Calculated properties

[HSE06] Pd4Au3Sn2 (#12), (010) face, thickness t = 6.2 Å (remark: doubtful): D(E) averaged from about 0.2 eV below to about 0.2 eV above EF = 0.244 states/eV per atom
[r2SCAN+SOC] Mg2Ir3Zn3 (#38): D(E) averaged from about 0.2 eV below to about 0.2 eV above EF = 0.468 states/eV per atom
[PBEsol] ZrAu2 (#139), (100) face, thickness t = 5.3 Å (remark: doubtful): D(E) averaged from about 0.2 eV below to about 0.2 eV above EF = 0.802 states/eV per atom
[r²SCAN] Ti2Ta2Zn (#69), (001) face, thickness t = 11.0 Å: D(E) averaged from about 0.2 eV below to about 0.2 eV above EF = 1.123 states/eV per atom